Calculated properties

KNpF5 in C2/c / DFT-r2SCAN / E_hull 110 meV/atom / cohesive energy per atom 5.08 eV/atom / density ρ 3.95 g/cc / heat of formation with spin-orbit effects included -3.703 eV/atom
CaAs₂P in P-1, No. 2 / DFT-r2SCAN / real part ε1 of the complex permittivity for 633 nm light 15 / Im(ε) at 633 nm 7.5
BaCaGaF₇ in P2/c, No. 13 / r²SCAN shifted to the HSE06 gap / RI at 589 nm (vibration direction 26° from a) 1.50 / refractive index at 589 nm for light polarized along b 1.50 / n (λ = 589 nm, E at 13° to c) 1.51
Sr₂GeSe₄ in P2₁, No. 4 / r²SCAN+rVV10 / electron density-of-states effective mass 1.6 m₀ / effective DOS Nc (T = 300 K) 5e+19 per cm³ / ΔE to next CB 0.02 eV / hole mass 0.86 m₀ / valence band DOS mass 1.5 m₀ / effective density of states for holes at room temperature 4.7e+19 per cm³